{"formula": "TaAu5", "sg": "C2/m", "xc": "MACE-MPA-0 (machine-learned potential)", "remark": "doubtful: it relaxed to a cell whose proportions differ from the given one's by over 8%", "minimum optical phonon frequency ω_min at the Γ point (imaginary modes negative) [cm⁻¹]": 56.95}
{"formula": "trigonal Pd₂Mg₃ intermetallic", "sg": "P3̄m1, #164", "xc": "HISS", "minimum optical phonon frequency ω_min at the Γ point (imaginary modes negative) [cm⁻¹]": 110.7}
{"formula": "cubic Mo₃Ir intermetallic", "sg": "Pm3̄n, #223", "case": "under 2.5 GPa", "xc": "BEEF-vdW", "minimum optical phonon frequency ω_min at the Γ point (imaginary modes negative) [cm⁻¹]": 85.45}
{"formula": "trigonal GaAl₅SbAs₅", "sg": "P3m1, #156", "case": "biaxial ε∥ = -4.5%, (0001) plane", "xc": "DFT-PBEsol", "minimum optical phonon frequency ω_min at the Γ point (imaginary modes negative) [cm⁻¹]": 33.07}